Calculations on trigonal TaHfS3Se (P3m1) (with the lattice vectors of VHfS3Se) with MS2 yield a calculated Eg of 0.00 eV.
Calculations on monoclinic Ga2S2Te (Cc) with DD-RSH-CAM yield a calculated Eg of 3.08 eV.
Calculations on Sb4S3SeTe2 (R3m) (+3.6% shear strain between [11-20] and [1-100]) with HSE06+D3(BJ) yield a calculated Eg of 0.29 eV.
Calculations on monoclinic Sr2Hf3O8 (C2/m) (under 1.5 GPa pressure) with evGW@r2SCAN yield a calculated Eg of 7.12 eV.